Simulation summary

| formula | space group | case | functional | remark | result |
|---|---|---|---|---|---|
| TiSnO₄ | No. 119 | - | PBEsol+U | - | lowest optical phonon frequency at Γ (imaginary shown as negative) 156.1 cm⁻¹; relative permittivity εr (electronic contribution, averaged over directions) 4.949; long-wavelength index of refraction (isotropic average) 2.224; birefringence (ne − no) -0.032 |
| At₂I | No. 5 | - | r2SCAN+D3(BJ) | - | formation energy from the elements -0.42 eV atom⁻¹ |
| Y₃CuZn₂ | No. 164 | - | r2SCAN+SOC | - | formation energy from the elements -0.34 eV atom⁻¹ |
| Ca2Ti2SnSiO10 | C2 | +1.5% biaxial strain in the (010) plane | rigid-ion Morse (force field) | - | elastic strain energy 2.901 meV/atom; ⟨σ∥⟩ (tension positive) 2.344 GPa |
| Sb₃Al₃N₂As₄ | No. 156 | - | N12 | - | near-Fermi-level density of states (DOS, window half-width ≈ 0.4 eV) 0.345 states/eV per atom |
| K₂HgBr₃Cl | No. 8 | - | HSE06 | - | theoretical smallest direct gap 3.554 eV |
| Mo₂B₃ | No. 44 | - | HSE06 | - | formation energy from the elements -0.41 eV atom⁻¹ |
| Cd2Zn2SSe3 | P3m1 | - | HSE06 | without LO-TO splitting | top zone-centre optical mode 309 cm⁻¹ |